First-principles data

amorphous oxide of In and Zn in the atomic ratio 1:3, O atom (neighbours Zn at 1.97 Å (which has 4 O), Zn at 2.01 Å (4 O), In at 2.10 Å (5 O), In at 2.34 Å (6 O)), defect-free, quenched sample 5 | LAK ΔSCF on r²SCAN geometries (remark: not checked against measurements; a learned potential made the glass) | O 1s core-level binding energy shift relative to the O average in the defect-free film -0.10 eV
SiH2Cl2 on Ru/Si-terminated RuSi(110) (CsCl type) with 14.4 Si/nm² precoverage, 0.97 nm² cell | RPBE//rev-vdW-DF2 (remark: the same calculation in rev-vdW-DF2 missed its lab check on clean surfaces) | energy of adsorption (negative = exothermic) 0.19 eV
platinum (space group Fm-3m, No. 225), Fe on Pt's site at the 1/2⟨110⟩ 60° dislocation, Burgers vector 1/2⟨110⟩, line along ⟨110⟩, glide plane (111), one defect per 8.3 Å of line | RPBE on PBEsol geometries (remark: the same calculation in r2SCAN missed its lab check in other metals) | Eb to the dislocation, positive if attractive 0.02 eV
Ruddlesden-Popper Sr4Ti3O10 supercell (2 f.u.) containing 2 La on the Sr sublattice and 2 Sc on the Ti sublattice, lowest arrangement found, stress-free, space group P1, the ideal Ruddlesden-Popper cell's axes a ≤ b | r²SCAN+rVV10 (remark: not checked against measurements; the Ruddlesden-Popper cell can't hold tilts that may lower it) | a-axis lattice constant 3.920 Å | b lattice parameter 3.924 Å | lattice parameter c 28.575 Å | V per formula unit 219.79 Å³ | average inter-octahedral bond angle at the shared anions 164.6 deg | maximum absolute deviation of the lattice angles α, β, γ from 90° 0.2 deg
gaseous IrBr, name: iridium monobromide | binary-encounter-Bethe (BEB) theory on G0W0 levels//ωB97X-D3(BJ) (remark: not checked against measurements) | σ_max (total electron-impact ionization) 12.0 Å² | energy of the electron-impact ionisation cross-section maximum 63 eV
amorphous oxide of In and Zn in the atomic ratio 5:1, O atom (bonded to 3 In; 3.18 Å from the defect) at interstitial H (charge +1; as a hydroxyl; nearest metals In at 2.5 Å, In at 2.6 Å, In at 2.7 Å, In at 2.8 Å and In at 3.2 Å) | LAK on r²SCAN geometries (remark: such values missed their lab check; a learned potential made the glass) | oxygen-17 quadrupolar coupling C_Q 4.70 MHz
the reaction Si(CH3)(N(C(CH3)(NCH3))(CH3))* → Me-amd* + SiCH3* on Co(0001), Me-amd: N,N'-dimethylacetamidinate | optB88-vdW//rev-vdW-DF2 (remark: the same calculation in rev-vdW-DF2 missed its lab check) | ETS − EIS, with the adsorbed reactant as initial state 0.20 eV
Al diffusion along the [1-210] symmetric tilt boundary with a (10-12) boundary plane in hcp Ru | PBEsol (remark: the same calculation in r2SCAN missed its lab check) | segregation energy, E_seg, with respect to the most stable bulk site in Ru (negative for attraction) -0.61 eV
α-quartz GeO2 (space group P3121), F on O's site next to a vacancy of O, charge -1 | r2SCAN (remark: the vacancy's electrons may be shared out unevenly) | Ge Bader charge averaged over 2 atoms located 2.1 Å from the center of the defect 2.04 e | O Bader charge averaged over 2 atoms located 2.6 Å from the center of the defect -1.25 e | O Bader charge averaged over 2 atoms located 2.8 Å from the center of the defect -1.26 e | Ge Bader charge averaged over 2 atoms located 2.8 Å from the center of the defect 1.85 e | O Bader charge averaged over 2 atoms located 3.1 Å from the center of the defect -1.26 e | O Bader charge averaged over 2 atoms located 3.9 Å from the center of the defect -1.27 e
amorphous oxide of Ga and Zn in the atomic ratio 5:1, Ga atom (bonded to 5 O; to 4 O without the defect; 2.45 Å from the defect) at interstitial H (charge -1; as a hydroxyl; nearest metals Ga at 2.4 Å, Ga at 2.5 Å, Ga at 2.9 Å, Ga at 3.0 Å and Ga at 3.2 Å) | r2SCAN (remark: not checked against measurements; a learned potential made the glass; metals trap two of the electrons; includes a lasting rearrangement of the glass; without the cell's charged background, about 0.2 eV higher per unit of positive charge; with the core hole its sign may differ) | initial-state Ga 1s binding energy relative to the average for gallium in the defect-free film -0.08 eV | initial-state chemical shift of the Ga 1s XPS binding energy from the same atom's defect-free value -0.34 eV
bare Rh(111) surface, band of the bend of CH bonded to two C and Ru (mixed with the C-C stretch of CH bonded to two C and Ru; the 4th highest in wavenumber of 6 such; 2 modes per cell) at the reacting site after the step RuCp2 → Ru(C5H5)* + C5H5*, 1.0 nm² cell | rev-vdW-DF2 (remark: such values missed their lab check in r2SCAN+rVV10; the product may have lower forms) | intensity-weighted mean harmonic frequency 987 cm-1
amorphous oxide of In and Ga in the atomic ratio 3:1, O atom (neighbours Ga at 1.84 Å (which has 4 O), In at 2.16 Å (6 O), In at 2.18 Å (6 O), In at 2.52 Å (6 O)), defect-free, quenched sample 5, 1 eV broadening, energy scale calibrated to ZnO's measured peak | LAK with a full core hole on r²SCAN geometries (remark: not checked against measurements; a learned potential made the glass) | O K-edge XANES peak height (absolute cross section, peak 1 of 3) 1.16 Mb | X-ray absorption cross-section σ at the 2nd of 3 O K-edge peaks 0.81 Mb | σ_peak (O K-edge XAS, peak 3 of 3) 0.44 Mb
SiMe3Cl adsorbed on AlN(10-10), with one F on each top Al and one H on each top N, coverage 1.08 per nm², intact | ωB97M-V//r²SCAN+rVV10 (remark: not checked against measurements) | adsorption energy, defined as E(adsorbate/surface) − E(surface) − E(free adsorbate) -0.64 eV
excess sulfur atom in a-Ta2N, in one cell, at the most stable site, with nearby atoms Ta 2.51, Ta 2.52, Ta 2.52, Ta 2.56, Ta 2.61 Å away | r2SCAN (remark: a most stable site has a host atom moved to another place, and a lower one may have been missed; a learned potential made the glass) | S Bader charge -1.25 e | approximate partial atomic volume of sulfur 15.1 Å³ | largest displacement magnitude among host atoms (on N) 3.01 Å
monoclinic zirconium dioxide, Y_Zr–V_O, charge +1, on the O site with 3 Zr at 2.05 to 2.16 Å, atom: Zr with 6 O at 2.04 to 2.16 Å, 2.3 Å from the defect | r2SCAN | net Bader charge on Zr in the ground state 2.62 e | Δq_Bader(Zr) relative to the pristine bulk -0.04 e
La2Hf2O7 in non-crystalline form, reaction La-O + NH3 → La-NH2 + H-O of one molecule with one La-O bond, at one 2.55 Å bond picked as typical, with the attacked La bonded to 8 O, and the leaving O to 1 Hf and 3 La at angles of 101°, 111° and 115° to the bond | r²SCAN+rVV10 (remark: a learned potential made the glass; other bonds change too; the attacked bond doesn't fully break; includes a lasting rearrangement of the glass; a higher saddle may lie on the way) | zero-point correction to ETS, with the free gas and the empty glass as reference 0.00 eV